First-principles data

bare Cu(111) vs. methylated a-SiO$_2$ as a SiOCH model (2.8 nm⁻² Si-CH$_3$, 1.4 nm⁻² OH), initial uptake of bis(ethylcyclopentadienyl)ruthenium after the inhibitor butanethiol (100 Pa; a layer with a one-molecule gap in each cell wherever it stays), partial pressure of the precursor: 10 Pa by transition-state theory on rev-vdW-DF2//r2SCAN+rVV10 (no better than guessing on published processes) (remark: this method missed its lab check on sticking probabilities; first steps on ideal surfaces, not a film's selectivity; one patch of a glass that a learned potential made; the slab may have a lower form; this approach missed its lab check on selectivity; uptake on Cu(111) may be too high; uptake on SiOCH may be too high) => lg of the substrate-to-substrate uptake rate ratio, Cu(111) divided by SiOCH, T = 250 °C -4.4